Compound  Space group  System  Method  Result
ordered MgZr0.5Ti0.5  -  (110) thin film, ~8 Å thick, outermost Mg replaced by Ag  r2SCAN  spin polarization around the Fermi energy 15.40 %; largest local spin magnetic moment μ_spin 0.996 Bohr magnetons
Mg2Pt9Ag  No. 123  zinc incorporated on the magnesium sublattice (Zn_Mg), site fraction 1/4  r²SCAN+SOC  ΔE_sub 1.04 eV